{"formula": "non-crystalline In–Ga–Zn oxide with [In]:[Ga]:[Zn] = 1:4:1", "case": "Zn atom (bonded to 4 O; 3.23 Å from the defect) at an O vacancy holding one H (charge -1; as H on metal; the missing O was bonded to 2 Ga and 1 Zn; nearest metals Ga at 1.5 Å, Ga at 1.5 Å, Zn at 2.1 Å, Zn at 3.5 Å and Zn at 3.6 Å)", "xc": "LAK on r²SCAN geometries", "remark": "such values missed their lab check; a learned potential made the glass; metals trap two of the electrons, and in HSE06 such forms are almost never as stable as charge +1", "⁶⁷Zn NQCC (C_Q) [MHz]": 15.9}
{"formula": "α-cristobalite SiO2(101) surface with 4.9 single silanol groups/nm²", "case": "reaction O-Si(SiCl3)Cl(OH)* + H2O → O-Si(SiCl3)(OH)2* + HCl (co-reactant's ligand exchange; following O-H* + Si2Cl6 → O-Si(SiCl3)Cl2* + HCl and then O-Si(SiCl3)Cl2* + H2O → O-Si(SiCl3)Cl(OH)* + HCl; the grafted Si is bonded to one O of the surface; SiCl3 = trichlorosilyl), simulation cell of area 1.63 nm²", "xc": "transition-state theory on HSE06-D3(BJ)//r²SCAN+rVV10 with a ωB97M-V cluster correction", "remark": "r2SCAN+rVV10 missed its lab check on barriers; a higher saddle may lie on the way; a lower path may exist", "lg(k/s⁻¹) for passage over the barrier from the adsorbed state at 300 °C": 0.6, "lg(k/s⁻¹) for passage over the barrier from the adsorbed state at 400 °C": 2.2}
{"formula": "amorphous In-Zn mixed oxide with a molar In-to-Zn ratio of 5:1", "case": "In atom (bonded to 5 O; 3.72 Å from the defect) at an O vacancy (charge +2; the missing O was bonded to 3 In; nearest metals In at 2.5 Å, In at 2.6 Å, In at 2.6 Å, In at 3.4 Å and In at 3.4 Å)", "xc": "HSE06 on r²SCAN geometries", "remark": "such values missed their lab check, which had only other elements; a learned potential made the glass", "QCC C_Q for In-115 [MHz]": -267}
{"formula": "corundum (Al2O3)", "case": "defect pair of a Zn-on-Al substitution and a La-on-Al substitution, charge 0, spin 1/2, about C1 symmetry, nucleus: Zn with 4 O at 1.88 to 2.06 Å, part of the defect, 2.43 Å from the atom with the most spin", "xc": "HSE06", "remark": "the isotropic part lacks core polarization", "principal component of A(⁶⁷Zn) with the smallest absolute value [MHz]": -8.79, "zinc-67 hyperfine interaction along the principal axis of intermediate coupling strength [MHz]": -9.83, "⁶⁷Zn A-tensor principal value (largest by magnitude) [MHz]": -12.0}